DFT results

orthorhombic BiSb₃Se₆ (Pmc2₁, no. 26)
functional: r²SCAN+rVV10
E_form: -0.3 eV/atom

PrBiOSe2 (P4/nmm)
functional: r²SCAN+rVV10
E_form: -1.9 eV/atom

tetragonal PrCoGa₃ (I4mm, no. 107)
functional: LDA
E_form: -0.5 eV/atom

spinel Lu₂MgSe₄
functional: r²SCAN+rVV10
magnetic moment: 0.0 μB/atom

monoclinic Li₂BaO₂ (C2/c, no. 15)
functional: r2SCAN
magnetic moment: 0.0 μB/atom

rhombohedral Fe₄CoSi₅ (R3̄m, no. 166)
functional: r2SCAN
remark: the magnetic order is undecided
largest local moment: 0.71 μ_B
magnetic polarization J: 0.16 T
Fermi-level spin polarization magnitude: 69 %
energy by which FM order is favored over the best competing order: 1 meV per magnetic atom

tetragonal YCoGe₃ (I4mm, no. 107)
functional: r2SCAN
mean atomic volume: 17 Å3/atom

H3C–Si–O–Si(O)–NH2 dimers at −1% strain
functional: PBE
destabilisation due to strain and steric congestion: 0.74 eV per dimer
ionization energy E_I: 3.78 eV

ErNi3Al9 (R32)
functional: r2SCAN
remark: 4f moments left out
magnetic moment: 0.0 μB/atom

tetragonal Y₂MgGa₂ (P4/mbm, no. 127)
functional: PBE
volumetric mass density: 4.83 g/cm³
signed distance to the hull of all other phases (positive above): 8 meV per atom
atomisation energy per atom: 3.60 eV/atom
D(E_F): 0.66 per eV per atom

trigonal Hf₁₂Ti₉Mo₄Sn₁₅ (P3̄1m, no. 162), (0001) surface plane
functional: RPBE
remark: relaxed again to a volume 9% larger than its try's
E_ads(Cl) from RPBE: -2.32 eV
RPBE E_ad(OH): -2.14 eV
energy of adsorption of Cl minus that of OH using the Hammer–Hansen–Nørskov revised PBE (RPBE) functional: -0.18 eV

double perovskite barium lutetium tantalate
functional: r2SCAN
volumetric mass density: 8.19 g/cm³
signed distance to the hull of all other phases (positive above): -100 meV per atom
atomisation energy per atom: 6.83 eV/atom

FeSi (Pm-3m), (110) surface, no spin
functional: PBE
γ_surf: 1.6 J m-2

cubic Ca₂PdTl (Fm3̄m, no. 225), (331) surface plane
functional: r2SCAN
γ_surf: 0.7 J m-2

tetragonal PrCoSi₃ (I4mm, no. 107), (100) surface plane
functional: learned potential, on a structure that it relaxed and DFT didn't
CH₃ adsorption energy E_ads by machine-learned force field (MLFF-optimised geometry, not re-optimised with DFT): 0.17 eV

tetragonal BiTh₂N₂ (I4/mmm, no. 139)
functional: r²SCAN+rVV10
E_form: -1.8 eV/atom

cubic TaON (tantalum oxide nitride) (P2₁3, no. 198)
functional: r2SCAN
volumetric mass density: 10.64 g/cm³
signed distance to the hull of all other phases (positive above): 301 meV per atom
atomisation energy per atom: 7.07 eV/atom

Pt/Re/Ru(0001) surface (T = 0 °C)
functional: RPBE harmonic vibrations
metal–CO stretching wavenumber at the top site: 448 cm⁻¹

HgCd2F6 (Immm)
functional: DD-r²SCANH with spin-orbit coupling
calculated band gap E_g: 6.1 eV

orthorhombic IrPTe (Pca2₁, no. 29)
functional: HSE06+D3
E_form: -0.8 eV/atom

trigonal PbLa₂F₂ (P3̄m1, no. 164)
functional: HSE06
calculated min. direct gap: 0.77 eV

rhombohedral Cs₂Pd₃Hg₄Bi (R3̄m, no. 166), no spin
functional: r2SCAN
volumetric mass density: 8.97 g/cm³
atomisation energy per atom: 2.06 eV/atom
D(E_F): 0.55 per eV per atom

PbInF7 (P21)
functional: G0W0 from r²SCAN
calculated E_g^G₀W₀: 5.60 eV

tetragonal PaNiSb₂ (P4/nmm, no. 129)
functional: r2SCAN
magnetic moment: 0.0 μB/atom